Calculated properties

compound  space group  system  functional  remark  result
orthorhombic IrCuGaAl  Cmme  -  PBEsol  -  resistivity ρ at 300 K 20.8 μΩ cm
tetragonal TiNb3Hg  I4mm  -  isotropic Eliashberg theory in PBEsol  -  Tc (isotropic Migdal–Eliashberg) 6.5 K
monoclinic Li2CaMgCl6  C2/c  -  r²SCAN  -  optical permittivity ε_opt 2.60; lowest Γ-point optical vibrational wavenumber 55 1/cm; highest zone-centre vibrational frequency including the LO shift 428 1/cm
hexagonal HfPdGe  P-62m  -  r²SCAN  -  net magnetization 0.00 Bohr magnetons per atom
rhombohedral Sr2Hg2Te  R-3m  -  r²SCAN+rVV10  -  maximum directional plasma frequency ωp,max 2.99 eV; plasma frequency anisotropy (ωp,max − ωp,min) 0.02 eV
LiNO3  R-3c  -  r²SCAN  -  mean atomic volume 9.4 A^3/atom
tetragonal Li2MgPb3  P4/mmm  -  r²SCAN  -  minimum ħω_p over polarizations 8.78 eV; solar absorptance αs (flat surface) 10 %; plasmonic figure of merit −ε′/ε″ at 633 nm 7.62; optical reflectivity at a wavelength of 633 nm 95 %; visible light transmission (VLT) at 10 nm film thickness 46 %; reflectance difference between polarizations at 633 nm 1 points
tetragonal Li2SrAg2  I4/mmm  -  phonons alone in PBEsol, at 300 K  -  electron λ_mfp(300 K) 13.5 nm
PtGa2Se4  P2/m  -  r²SCAN+rVV10  -  density 6.55 g/cm3; cohesive energy (E_coh) 3.66 eV atom⁻¹; electronic DOS g(EF) 0.139 per eV per atom
CaY3Au4  Im-3m  -  PBE  -  net magnetization 0.00 Bohr magnetons per atom
RbGaOBr2  Pbcm  temperature: 300  Boltzmann equation in PET-MAD, on a structure that the potential relaxed and DFT didn't  -  ratio of coherences' conductivity κC to total lattice thermal conductivity at 300 K (Boltzmann equation, machine-learned force field) 17 %; relative contribution of four-phonon processes to the scattering of heat-carrying modes at 300 K, from the Boltzmann transport equation with a machine-learned potential 17 %; phonon mean free path at 50% cumulative lattice thermal conductivity at 300 K (BTE, machine-learning potential) 4.0 nm
Zn2(SO4)S  I-42d  -  r²SCAN  -  mean atomic volume 14.9 A^3/atom
monoclinic Pt2OsS6  C2/m  -  r²SCAN  the magnetic order is undecided  largest site-resolved magnetic moment 0.09 Bohr magnetons; spontaneous magnetization 0.03 T; magnitude of the spin polarisation of the Fermi-level density of states 21 %; energy of the lowest non-ferromagnetic order relative to the ferromagnetic state 2 meV per magnetic atom
YTe2  P4/nmm  -  r²SCAN  -  density 6.48 g/cm3; decomposition energy ΔEd (compound minus competing phases) 71 meV/atom; cohesive energy (E_coh) 4.23 eV atom⁻¹; electronic DOS g(EF) 0.16 per eV per atom
trigonal Cs2CeF6  P-3m1  -  r²SCAN  -  formation enthalpy -3.62 eV atom⁻¹
orthorhombic Ho2TiO5  -  -  r²SCAN  -  optical permittivity ε_opt 4.16; lowest Γ-point optical vibrational wavenumber 74 1/cm; highest zone-centre vibrational frequency including the LO shift 888 1/cm; average frequency ω_avg of the polar lattice vibrations 271 1/cm